DFT results

HSE06+D3 run on C4H20Cl6Ir2O6 (space group P-1), -3% uniaxial strain along [100] finished: theoretical energy gap = 3.7 eV
PET-OMAD-S (machine-learned potential) run on Bi₃Sb₂S₂ (space group C2/m) finished: lowest zone-centre optic mode frequency (negative when imaginary) = 10.78 cm-1
LDA run on CmPt₂ (space group Fd3̄m), at 12 GPa finished: net magnetization = 2.3 μ_B/atom
PBEsol run on SrC6 (space group Pm-3m) (remark: doubtful) finished: DOS near EF (about ±0.2 eV) = 0.473 states/eV per atom
HSE12s run on AgCrP₂S₆ (space group P2/c) (remark: not the ground state) finished: max. atomic spin moment ms = 3.121 μ_B
PBEsol run on PuIr₃B₂ (space group P6/mmm) finished: bulk modulus B = 271 GPa
rev-vdW-DF2 run on MgAu₂F₁₂ (space group P4̄m2) finished: volume = 16 Å³ per atom
PET-OMAD-S (machine-learned potential) run on In4Al3As6Sb (space group R3m) finished: volume = 27 Å³ per atom
HSE06 run on Mo₂FePt₉ (space group P4/mmm), on the lattice of Cr2FePt9 finished: theoretical energy gap = 0.0 eV
vdW-DF2 run on Nb₃MoAl₄ (space group Pmm2) (remark: doubtful: it includes the strain energy of another functional's geometry) finished: energy per atom referenced to the I4mm atomic arrangement = -3.154 meV atom⁻¹
HSE06 run on Zn3Se2Te (space group I-4m2), +3% uniaxial strain along [100], other dimensions held finished: energy at which optical absorption first reaches 10 per micrometre = 3.410 eV, reflectivity at 589 nm = 21.62 %, n at 589 nm = 2.737, absorption index k at 589 nm = 0.046, n at 193 nm = 2.332, absorption index k at 193 nm = 2.479
PBEsol run on MnCo₂B₄ (space group Immm) finished: volume = 7 Å³ per atom
HSE06 run on Cr₃NbHf₂N₆ (space group P3m1), at 7.5 GPa finished: DOS near EF (about ±0.4 eV) = 0.165 states/eV per atom, DOS spin polarization near EF = -35.96 %, max. atomic spin moment ms = 2.652 μ_B
HSE06 run on Ag₃CuSe₂ (space group R32), -1.5% biaxial strain in the (11-20) plane finished: volume = 21 Å³ per atom
r2SCAN run on orthorhombic inverse perovskite Sr₃SiO, +2.4% biaxial strain in the (001) plane finished: distance from Si to its farthest first-shell neighbor = 3.584 Å, lattice strain Δd/d0 of the (001) planes = -1.492 %
DD-PBE0 run on monoclinic NaHO finished: theoretical min. direct gap = 7.534 eV